{"formula": "triply charged cation [Rh(C2H8N2)(H2O)4]³⁺ in water", "case": "octahedral, singlet, ligand bound by 2 amine N; ligand, in any protonation state: ethylenediamine", "xc": "ωB97M-V/SMD//B3LYP-D4 with no outer waters", "lowest Rh–N_amine Wiberg bond index": 0.53, "maximum Wiberg bond index between Rh and ligand amine N": 0.54, "lowest Rh–H2O bond order (Wiberg)": 0.27, "maximum Rh–OH₂ Wiberg bond index": 0.35}
{"formula": "monoclinic HfO2", "sg": "P21/c", "case": "Ca on Hf's site next to a vacancy of O, on the O site with 3 Hf neighbours at a mean 2.08 Å, net spin 0 μB at charge +2 and 1 μB at charge +1, in a metastable form at charge +1", "xc": "DD-r2SCAN", "remark": "one charge is never the lowest (negative U); from an extrapolated curve; such barriers missed their lab check, and real ones can be far lower", "height of the crossing point above the initial-state minimum in the configuration coordinate diagram, electron capture at q = +2 [eV]": 0.29}
{"formula": "gas-phase TS for protolytic formation of VCl3I from VCl4 and HI with release of HCl", "case": "via the spin-doublet route", "xc": "ωB97X-D3(BJ)", "imaginary frequency ν‡ (absolute value) [cm-1]": 438, "Σq_Hirshfeld (atoms of reactant 1) [e]": 0.00, "total spin population on the atoms of the first reactant": 0.99}
{"formula": "bare (100) surface of TiC", "case": "ordered monolayer of the thiol C8H18S (R-SH → RS* + ½ H2, R = octyl), 4.29 molecules per square nanometre, with 2 in the computational cell", "xc": "optB88-vdW on rev-vdW-DF2 geometries", "remark": "not checked against measurements", "average reaction energy per adsorbate (uncoated surface and gas as reference, negative = favourable) [eV]": -1.58}
{"formula": "(2×2)-O/Ru(0001) (0.25 ML, hcp hollow)", "case": "Cl atom (in Cl4W; bonded to W) of reacted WCl6 (split into Cl4W (on O and Ru) and 2 × Cl (on Ru)), surface coverage 0.99 nm⁻²", "xc": "RPBE ΔSCF on r2SCAN+rVV10 geometries", "remark": "not checked against measurements; other products may be lower", "BE(Cl 2p3/2) + Φ(adsorbate-free surface) − BE(Cl 2p3/2, Cl bonded to W in WCl6 gas) [eV]": -2.64}
{"formula": "gaseous GaH3(C2H4)", "case": "name: (ethylene)trihydridogallium", "xc": "binary-encounter-Bethe (BEB) theory on Hartree-Fock orbitals with an ωB97M-V threshold", "remark": "this method missed its lab check", "σ_max (total electron-impact ionization) [Å²]": 9.49}
{"formula": "amorphous Ga-Zn-O with Ga:Zn = 1:2", "case": "Ga atom (bonded to 4 O; 3.36 Å from the defect) at interstitial H (charge +1; as a hydroxyl; nearest metals Zn at 2.4 Å, Zn at 2.5 Å, Ga at 2.6 Å, Zn at 2.7 Å and Ga at 3.4 Å)", "xc": "HSE06 on r2SCAN geometries", "remark": "such values missed their lab check; a learned potential made the glass; includes a lasting rearrangement of the glass; the sign means little, as η is near 1", "⁷¹Ga quadrupolar coupling constant C_Q [MHz]": -20.4}
{"formula": "Pca2_1 ZrO2 (001) slab in vacuum (7 cation layers)", "case": "without surface passivation, polar axis along [001], surfaces designated by the film's polarization as cut", "xc": "r2SCAN+rVV10", "remark": "not checked against measurements; the film left that phase as it relaxed, and what it became depends on the search", "E_vac(P+ face) − E_vac(P− face) [eV]": 0.02}
{"formula": "a-SiO2 terminated by OH at an areal density of 4.1 nm⁻²", "case": "band of the torsion of CH3 bonded to C (mixed with the Hf-N stretch of N bonded to two C and Hf; one mode per cell) at the reacting site after the step (O)2Hf(NEtMe)2* + H2O → (O)2Hf(NEtMe)(OH)* + HNEtMe (earlier: Hf(NEtMe)4 binds at O-H and loses NEtMe as HNEtMe, then the grafted group loses NEtMe as HNEtMe to another O-H), 1.5 nm² supercell", "xc": "PBEsol", "remark": "not checked against measurements; one small patch, and a learned potential made the glass; the product may have lower forms; rough, from few k-points", "total in-plane IR intensity per cell (both components added) [km/mol]": 18}
{"formula": "bare Si0.5Ge0.5(100), with buckled dimers (p(2×2))", "case": "Cl atom (bonded to Si of the surface) of reacted SiCl4 (split into Cl3Si (on Ge) and Cl (on Si)), coverage 0.82 per nm²", "xc": "HSE06 ΔSCF on r2SCAN+rVV10 geometries", "remark": "not checked against measurements; one random arrangement of the alloy; other products may be lower", "chemical shift ΔE_b of the chlorine 2p3/2 binding energy relative to chlorine bonded to silicon in SiCl4 vapour [eV]": -2.91}
{"formula": "V-for-W substitution in amorphous W36Si14N50", "case": "unweighted average over sites", "xc": "RPBE on r2SCAN geometries", "remark": "not checked against measurements; a learned potential made the glass; some hops differ from the host atom's; sites were chosen for an easy hop of the host's atom", "attractive interaction energy with a neighbouring W vacancy (negative if repulsive) [eV]": -0.14}
{"formula": "tetragonal (P42/nmc) HfO2 with Sc on 6.25% of the cation sites and compensating vacancies on 1.56% of the O sites", "case": "clamped to the polar phase's (001) plane at -2% biaxial strain, in its own lowest orientation, one quasi-random Hf30Sc2O63 cell", "xc": "LDA", "remark": "the same calculation in r2SCAN+rVV10 missed its lab check", "energy referenced to the polar Pca21 film [meV per formula unit]": 34.2}
{"formula": "H-terminated Si(110) (one H per surface Si atom)", "case": "etch step (*Si)(*SiH)SiH2 + H(g) → (*Si)SiH3 + *SiH• (H• breaking the Si-Si chain bond; once the site has reacted with 1 H2), 1.25 nm² supercell", "xc": "rev-vdW-DF2//r2SCAN+rVV10", "remark": "not checked against measurements", "reaction energy from separated reactants to product [eV]": -1.02}
{"formula": "amorphous InGaZnO4", "case": "In atom (neighbours O at 2.00, 2.13 and 2.15 Å; H at 1.73 Å; nearest metal Zn at 3.29 Å; 1.73 Å from the defect) at an O vacancy with one H 3.5 Å away (charge -1; as H on metal; the missing O was bonded to 3 In and 1 Zn; the metals nearest to the vacant site are Zn at 1.5 Å, Zn at 1.7 Å, Zn at 1.8 Å, Zn at 2.4 Å and Zn at 3.2 Å)", "xc": "HSE06 ΔSCF on r2SCAN geometries", "remark": "not checked against measurements; a learned potential made the glass; metals trap two of the electrons, and in HSE06 such forms are almost never as stable as charge +1; includes a lasting rearrangement of the glass; without the cell's charged background, about 0.2 eV higher per unit of positive charge", "In 3d core-level shift (CLS) from the mean In binding energy in the pristine film [eV]": -0.13}
{"formula": "amorphous phase of In-Ga-Zn-O with 1:1:4 cation stoichiometry", "case": "In atom (with a share of the trapped electrons; neighbours O at 2.08 and 2.13 Å; nearest metal Zn at 2.86 Å; 3.28 Å from the defect) at interstitial H (charge -1; as a hydroxyl; nearest metals Ga at 2.5 Å, Zn at 2.6 Å, Zn at 2.6 Å, Zn at 2.9 Å and Ga at 2.9 Å)", "xc": "LAK on r2SCAN geometries", "remark": "such values missed their lab check, which had only other elements; a learned potential made the glass; it may ionize in a larger cell; metals trap two of the electrons, and in HSE06 such forms are almost never as stable as charge +1", "C_Q (e²qQ/h) of ¹¹⁵In [MHz]": 498, "electric field gradient asymmetry parameter": 0.55}
{"formula": "transition state for the protolysis reaction ReF6 + (CH3)2NNH2 → Re(CH3N(CH3)NH)F5 + HF in the gas phase", "case": "via the spin-doublet route", "xc": "ωB97X-D3(BJ)", "breaking rhenium–fluorine bond distance [Å]": 2.23, "Mayer bond order of the scissile rhenium–fluorine bond": 0.42, "breaking hydrogen–nitrogen bond distance [Å]": 1.22, "Mayer bond order of the scissile hydrogen–nitrogen bond": 0.51, "forming Re–N bond length [Å]": 2.09, "Mayer bond order between the bond-forming Re and N atoms": 1.33}
{"formula": "first intermediate in the aqueous cleavage of the Si-O bond of Si(NH2)2(OH)-OSiH3 (a cluster model of silicon oxynitride) by HF2⁻ with NH4⁺", "case": "3 further explicit waters, etchant at 1 mol/L, its parts already together, associative path; at this point: adduct", "xc": "B3LYP-D4/C-PCM", "r(Si–O_leaving) [Å]": 1.675, "Si–F bond distance (new bond) [Å]": 1.717, "∠(new bond, bond to LG) [deg]": 92}
{"formula": "AlCpCl2 adsorbed on Al/Ru-terminated RuAl(110)", "xc": "RPBE//rev-vdW-DF2", "remark": "the same calculation in rev-vdW-DF2 missed its lab check; an adsorbate's ring lies on the surface, and has nearly left its metal", "adsorption energy E_ads (negative = bound) [eV]": -1.51, "formation energy ΔE_f with respect to solid aluminum and gaseous CH4, HCl and H2 [eV]": 2.91}
{"formula": "AlN(10-10) with OH on every surface Al and H on every surface N, one per atom", "case": "reaction O-H* + SiH3(NiPr2) → O-SiH3* + HNiPr2 (first ligand exchange), surface cell area 0.93 nm²", "xc": "RPBE//r2SCAN+rVV10", "remark": "not checked against measurements", "adsorption energy before reaction (negative if bound) [eV]": 0.46, "overall reaction energy, from separated reactants to separated products [eV]": -0.64, "energy of reaction from isolated reactants to adsorbed products, before any product desorbs [eV]": -0.22, "desorption energy of the gaseous product [eV]": -0.42}
{"formula": "MgO", "sg": "Fm-3m", "case": "Ga on Mg's site next to interstitial H, charge +1, spin 1/2, about C4v symmetry, nucleus: Mg with 6 O at 1.93 to 2.12 Å, 2.97 Å from the atom with the most spin", "xc": "PBEsol on HSE06 geometries", "remark": "this charge is never the stable one; the isotropic part lacks core polarization", "isotropic hyperfine constant a(²⁵Mg) [MHz]": -9.17, "anisotropic ²⁵Mg hyperfine coupling constant b (A∥ = a + 2b) [MHz]": -0.63}
{"formula": "aqueous HF + HCl etch step that breaks the Si-O bond of the SiO2 model cluster Si(OH)F2-OSi(OH)3", "case": "explicit solvation by 3 extra waters, 1 molar etchant in preassociated form, associative channel", "xc": "ωB97M-V/C-PCM//B3LYP-D4", "remark": "this method missed its lab check", "Gibbs energy of activation at 25 °C taken as the largest increase from the reactants or any preceding minimum [kJ mol⁻¹]": 36.1, "per-bond log10 TST rate (rate in s⁻¹) for 1 M preassociated etchant at T = 25 °C": 6.5}
{"formula": "GaSb(110) surface without adsorbates", "case": "reaction P2(g) → P2* (adsorption of a growth species), surface cell area 1.58 nm²", "xc": "rev-vdW-DF2//r2SCAN+rVV10", "remark": "not checked against measurements; includes a rearrangement of the surface", "adsorbate binding energy E_b (negative if bound) [eV]": -1.17}
{"formula": "amorphous phase of In-Ga-Zn-O with 2:3:1 cation stoichiometry", "case": "O atom (neighbours Ga at 1.92 Å (which has 5 O), Ga at 1.94 Å (5 O), Zn at 2.03 Å (4 O), In at 2.43 Å (6 O)), pristine structure from quench run 1, 1 eV line broadening, absolute energy scale set by the measured peak of ZnO", "xc": "LAK with a full core hole on r2SCAN geometries", "remark": "not checked against measurements; a learned potential made the glass", "O K-edge absorption cross section at the 1st of 4 peaks [Mb]": 1.18, "oxygen K-edge photoabsorption cross section at peak 2 of 4 [Mb]": 0.57, "σ_abs at the 3rd of 4 O K-edge peaks [Mb]": 0.60, "peak absorption cross section σ_peak at the oxygen K edge (4th peak out of 4) [Mb]": 0.49}
{"formula": "zinc-blende CdTe", "sg": "F-43m, no. 216", "case": "(In_Cd + Cl_Te) complex, charge 0, atom: Cl with 3 Cd at 2.75 to 2.76 Å and 1 In at 3.31 Å, part of the defect", "xc": "r²SCAN", "Cl Bader charge q (ground state) [e]": -0.70}
{"formula": "β-ZrF4(-111)", "case": "top Zr atom (originally bonded to 6 F) carrying 4 NMe2 (the surface has 4 F fewer), 1.80 nm² cell", "xc": "r2SCAN+rVV10", "remark": "a state may be metastable", "Bader partial charge on the zirconium atom [e]": 2.47, "total Bader charge of the ligands [e]": -2.00, "distance the Zr atom is displaced outwards [Å]": 1.32, "minimum Zr-surface bond length [Å]": 2.31, "number of remaining Zr–surface bonds": 2}
{"formula": "reaction Cu(P(CH3)3)(acac)* → Cu(P(CH3)3)* + acac* on Al-terminated θ-CuAl2(001) precovered with 1.6 acac per nm²", "case": "1.83 nm² cell, acac: acetylacetonate", "xc": "harmonic transition-state theory on rev-vdW-DF2", "remark": "this method missed its lab check on clean surfaces' barriers; the surface itself rearranges; an adsorbed state may be short-lived; it may split as it lands; the layer rearranges into a higher form than its reference, and a lower one may exist; only an estimate, as no saddle converged; may be too fast, as any rise to the separated fragments isn't counted", "log10 of the forward rate constant in s⁻¹ at 200 °C": 10.2, "log10 of the forward rate constant in s⁻¹ at 300 °C": 10.6, "log10 of the forward rate constant in s⁻¹ at 400 °C": 10.9}
{"formula": "TiBr4 adsorbed on Br-precovered (7.1 nm⁻²) Al-terminated Al3Ti(110)", "case": "1.4 nm² surface supercell", "xc": "r2SCAN+rVV10//rev-vdW-DF2", "remark": "the same calculation in rev-vdW-DF2 missed its lab check on clean surfaces; the surface itself rearranges; the layer has a lower arrangement that the search missed; may include a further rebuilding of the surface", "adsorption energy E_ads (negative = bound) [eV]": -0.47}
{"formula": "sixfold-coordinated site on the α-AlF3 (01-12) surface", "case": "reaction Al(hfac)* + 2 F* → Al vacancy + AlF2(hfac)(g) at a top Al atom (originally bonded to 6 F), surface unit cell of 1.92 nm²", "xc": "ωB97M-V//r2SCAN+rVV10", "remark": "not checked against measurements", "ΔE_des of the etch product [eV]": 5.79}
{"formula": "the gas-phase reaction HfCl4 + Si(OH)3(Si(OH)3) → Hf(Si(OH)3)Cl3 + SiCl(OH)3", "case": "second reactant: a molecular model of an oxygen vacancy, which is an Si-Si bond; surface modeled: silica", "xc": "transition-state theory with Eckart tunneling on ωB97M-V//ωB97X-D3(BJ)", "remark": "not checked against measurements; the pair has a much lower bound form, so the molecule may stay on the site instead; another of the model's groups binds in the highest saddle, which may lie too low; a lower saddle may exist; the pair may be trapped as a complex", "common logarithm of the limiting high-pressure reaction probability per collision at 100 °C": -13.3, "common logarithm of the limiting high-pressure reaction probability per collision at 200 °C": -11.9, "common logarithm of the limiting high-pressure reaction probability per collision at 300 °C": -11.0, "common logarithm of the limiting high-pressure reaction probability per collision at 400 °C": -10.3}
{"formula": "otherwise adsorbate-free InN(10-10) surface", "case": "reaction C2H5* + H* → C2H6(g) (recombinative desorption) at two top atoms that face each other across a trough (In-C2H5 and N-H), surface cell area 1.61 nm²", "xc": "HSE06-D3(BJ)//r2SCAN+rVV10", "remark": "r2SCAN+rVV10 missed its lab check on barriers", "barrier height with respect to the start of the path [eV]": 1.69, "reverse barrier from the adsorbed products [eV]": 0.77}
{"formula": "amorphous In-Ga-O with In:Ga = 1:2", "case": "O atom (bonded to 1 In and 2 Ga at 1.88 to 2.26 Å), quenched structure 7, no defects", "xc": "r²SCAN", "remark": "such values missed their lab check; a learned potential made the glass; the sign means little, as η is near 1", "C_Q (e²qQ/h) of ¹⁷O [MHz]": -4.34, "electric field gradient asymmetry parameter": 0.90}
{"formula": "adsorbate-free Rh(111) surface", "case": "ordered monolayer of the amine C18H39N (R-NH2 → RNH2*, R = octadecyl), 4.6 molecules per square nanometre, with 2 in the computational cell", "xc": "optB88-vdW on rev-vdW-DF2 geometries", "remark": "this kind of calculation missed its lab check; such changes were mostly too negative; noisy by about 0.05 eV", "work function change upon coating [eV]": -3.12}